DFT results

SbIn$_{3}$Se$_{6}$ in P2$_{1}$/m (in the SbIn$_{3}$S$_{6}$ lattice) was studied in r²SCAN, where its average nearest-neighbour interatomic distance equals 2.615 Å and its first-shell ⟨d⟩ at the Se site equals 2.711 Å.